Computed values

Q: What does GGA-PBEsol give for rhombohedral Cs3AuSe2 (#167)?
A: The ΔHf is -1.0 eV per atom.

Task: estimate the r²SCAN+rVV10 result for hexagonal TaRhSn (#194).
Answer: ΔHf -0.3 eV per atom